Calculations on parallel bilayer WSi2N4 sliding AbBcBbA BcCaCcB → AbBcBbA CaAbAaC (sites lettered from the bottom, anions in capitals) (under a vertical pressure of 8 GPa, sites lettered from the bottom, anions in capitals) with DFT-LDA (remark: not checked against measurements) yield a C11 component of the monolayer's 2D stiffness tensor of 579.2 N/m and a C12 component of the monolayer's 2D stiffness tensor of 169.4 N/m.